Computed values

| compound | space group | case | method | remark | separation of the neighboring tantalum atoms pulled apart most under tensile loading to 20% strain [Å] |
|---|---|---|---|---|---|
| cubic Ta | Im-3m | tensile loading in the [111] direction, uniaxial stress state | r²SCAN | the structure may change to another form before the highest stress; past the first instability in r2SCAN | 3.432 |